monoclinic HfO2 (P21/c), N on O's site, charge 0, spin 1/2, on the O site with 3 Hf at a mean 2.08 Å, about C1 symmetry, nucleus: O with 3 Hf at 2.05 to 2.13 Å, 2.79 Å from the atom with the most spin
functional: PBEsol on HSE06 geometries
remark: this charge is never the stable one
a$_{iso}$(¹⁷O): -5.57 MHz
¹⁷O anisotropic HFCC A$_{aniso}$ (A∥ = A$_{iso}$ + 2A_aniso): -6.39 MHz
electric quadrupole interaction constant eQV_zz/h of O-17: -0.45 MHz
spin density integrated over the atom's Voronoi cell: 0.041 electrons

alpha-quartz SiO2 (P3221), P on Si's site next to P on Si's site, charge +1, spin 1/2, about C1 symmetry, nucleus: O with 1 P at 1.55 Å and 1 Si at 1.67 Å, 4.24 Å from the atom with the most spin
functional: PBEsol on HSE06 geometries
remark: this charge is never the stable one
a$_{iso}$(¹⁷O): -6.98 MHz
¹⁷O anisotropic HFCC A$_{aniso}$ (A∥ = A$_{iso}$ + 2A_aniso): -3.44 MHz
electric quadrupole interaction constant eQV_zz/h of O-17: -6.57 MHz
spin density integrated over the atom's Voronoi cell: 0.019 electrons

α-Al$_2$O$_3$, copper replacing aluminum (Cu$_{Al}$), charge +1, spin 1/2, about C1 symmetry, nucleus: O with 3 Al at 1.87 to 1.99 Å and 1 Cu at 1.92 Å, 1.92 Å from the atom with the most spin
functional: PBEsol on HSE06 geometries
a$_{iso}$(¹⁷O): -28.2 MHz
¹⁷O anisotropic HFCC A$_{aniso}$ (A∥ = A$_{iso}$ + 2A_aniso): -18.4 MHz
electric quadrupole interaction constant eQV_zz/h of O-17: -5.85 MHz
spin density integrated over the atom's Voronoi cell: 0.108 electrons

wurtzite ZnO (P63mc), Al on Zn's site next to a vacancy of Zn, charge +1, spin 1, about Cs symmetry, nucleus: O with 3 Zn at 2.00 to 2.01 Å, with the most spin, mean of 2 alike
functional: DD-PBE0 on HSE06 geometries
a$_{iso}$(¹⁷O): -25.7 MHz
¹⁷O anisotropic HFCC A$_{aniso}$ (A∥ = A$_{iso}$ + 2A_aniso): -61.8 MHz
electric quadrupole interaction constant eQV_zz/h of O-17: -13.0 MHz
spin density integrated over the atom's Voronoi cell: 0.843 electrons